Computed values

Q: What does DFT (PBEsol) give for ordered Ga₀.₄Al₀.₆N [#160] (+1.5% shear deformation between [112̄0] and [11̄00])?
A: The orientationally averaged effective hole mass (harmonic average) is 0.614 mₑ, the energy difference ΔE with respect to the unstrained lattice is 1.013 meV per atom and the tangential stress is 2.000 GPa.

Q: What does DFT (PBE) give for ordered Al₀.₅Ga₁.₅O₃ [#146] (ε_biax = +3% in the (0001) plane, all other strains zero)?
A: The orientationally averaged effective hole mass (harmonic average) is 1.665 mₑ, the energy difference ΔE with respect to the unstrained lattice is 26.20 meV per atom and the average in-plane normal stress (+ tensile, − compressive) is 13.86 GPa.

Task: estimate the DFT-LDA result for AlB5As6 [Amm2].
Answer: orientationally averaged effective hole mass (harmonic average) 0.465 mₑ

Task: estimate the AM05 result for pyrochlore Pb₂Ta₂O₇ (under an applied pressure of 6 GPa).
Answer: orientationally averaged effective hole mass (harmonic average) 1.798 mₑ

Q: What does DFT (PBEsol) give for Cs3RbLi2In2F12 [R3m] (remark: doubtful)?
A: The orientationally averaged effective hole mass (harmonic average) is 5.238 mₑ.

Task: estimate the DFT-LDA result for Tl₂SiF₆ [#225].
Answer: orientationally averaged effective hole mass (harmonic average) 1.005 mₑ

Q: What does PBE+D3(BJ) give for ZrCl₄ [#13] (-4.5% uniaxial deformation along [010], cell otherwise fixed) (remark: doubtful)?
A: The orientationally averaged effective hole mass (harmonic average) is 1.662 mₑ.

Task: estimate the SCAN result for TiSiO₄ [#216] (remark: doubtful).
Answer: orientationally averaged effective hole mass (harmonic average) 1.671 mₑ